lithium terbium scandium selenide (Li3TbSc2Se6) (space group #12) by DFT (r2SCAN) => conduction-band effective mass 0.58 m₀